Q: What does r²SCAN give for SrAuNiZn (R3m) (remark: doubtful)?
A: The phonon-limited resistivity at 300 K is 72 μΩ cm.

Q: What does r²SCAN give for Hf2Ti2CN3 (P4mm)?
A: The phonon-limited resistivity at 300 K is 27 μΩ cm.

Task: estimate the PBEsol result for TiPdZn2 (Pmmn).
Answer: phonon-limited resistivity at 300 K 46 μΩ cm

Task: estimate the r²SCAN result for ZrMo (P4/nmm, no. 129).
Answer: phonon-limited resistivity at 300 K 26 μΩ cm

Task: estimate the PBEsol result for CaPdAgGa (R3m, no. 160) (cell parameters taken from CaPdCuGa).
Answer: phonon-limited resistivity at 300 K 27 μΩ cm

Task: estimate the PBEsol result for TiNbB₄ (Pmma, no. 51) (superlattice period 2 + 2).
Answer: phonon-limited resistivity at 300 K 8 μΩ cm

Task: estimate the PBEsol result for Y₂Rh₃Zn (R-3m, no. 166).
Answer: phonon-limited resistivity at 300 K 31 μΩ cm

Experiment gives KCu4S3 (P4/mmm) a resistivity of 250 μΩ cm (298 K).
Task: estimate the r²SCAN result for KCu4S3 (P4/mmm) (remark: doubtful).
Answer: phonon-limited resistivity at 300 K 77 μΩ cm

Task: estimate the r²SCAN result for CaY2SnC (P4/mmm) (remark: doubtful).
Answer: phonon-limited resistivity at 300 K 44 μΩ cm

Q: What does r²SCAN give for AuCu₇ (Fm-3m, no. 225)?
A: The phonon-limited resistivity at 300 K is 3 μΩ cm.

Q: What does r²SCAN give for BaMg₂Pt (R3m, no. 160)?
A: The phonon-limited resistivity at 300 K is 35 μΩ cm.

Q: What does r²SCAN give for ScZnIn₂ (P4/mmm, no. 123)?
A: The phonon-limited resistivity at 300 K is 10 μΩ cm.

Q: What does PBEsol give for Mo₂Cu (I4/mmm, no. 139)?
A: The phonon-limited resistivity at 300 K is 50 μΩ cm.

Task: estimate the r²SCAN result for MgTa₂C (P6₃/mmc, no. 194).
Answer: phonon-limited resistivity at 300 K 33 μΩ cm

Task: estimate the r²SCAN result for LiAg₂Si (Fm-3m, no. 225).
Answer: phonon-limited resistivity at 300 K 8 μΩ cm

Q: What does PBEsol give for W₇Ir (C2/m, no. 12)?
A: The phonon-limited resistivity at 300 K is 30 μΩ cm.

Q: What does r²SCAN give for LaAl₂C₂ (P-3m1, no. 164)?
A: The phonon-limited resistivity at 300 K is 26 μΩ cm.

Task: estimate the r²SCAN result for VB₃ (R-3m, no. 166).
Answer: phonon-limited resistivity at 300 K 36 μΩ cm

Q: What does r²SCAN give for ZrNb₂Mo (P4/mmm, no. 123)?
A: The phonon-limited resistivity at 300 K is 27 μΩ cm.

Task: estimate the PBEsol result for NbW (Pmm2, no. 25).
Answer: phonon-limited resistivity at 300 K 61 μΩ cm

As measured, NiB (Cmcm) has a resistivity of 50 μΩ cm (298 K).
Task: estimate the PBEsol result for nickel monoboride (Pnma, no. 62).
Answer: phonon-limited resistivity at 300 K 15 μΩ cm

Q: What does PBEsol give for La₂Al₂Se (R-3m, no. 166)?
A: The phonon-limited resistivity at 300 K is 42 μΩ cm.

Task: estimate the r²SCAN result for Sc₆Sn₂C (Fm-3m, no. 225).
Answer: phonon-limited resistivity at 300 K 53 μΩ cm

Q: What does r²SCAN give for Ag5Zn (P-6m2)?
A: The phonon-limited resistivity at 300 K is 4 μΩ cm.